DFT results

clean p(2×2)-reconstructed Si(100) surface with asymmetric dimers compared with amorphous Al2O3 bearing 7.2 OH groups per nm², initial uptake of methylsilane with no inhibitor, precursor gas at 10 Pa by transition-state theory on r2SCAN+rVV10 (no better than guessing on published processes) (remark: this method missed its lab check on sticking probabilities; first steps on ideal surfaces, not a film's selectivity; one patch of a glass that a learned potential made; the slab has a lower form; this approach missed its lab check on selectivity; uptake on Al2O3 may be too high; uptake on bare Si may be too low) → base-10 logarithm of the relative uptake rate on bare silicon versus Al2O3 at 400 °C 4.9, base-10 logarithm of the relative uptake rate on bare silicon versus Al2O3 at 500 °C 4.4